DFT results

Crystal, Symmetry, Theory, ρλ product along the least favorable axis [×10⁻¹⁶ Ω m²]
Ba2InGa2Sb4, C2/m, r2SCAN+rVV10, 86.6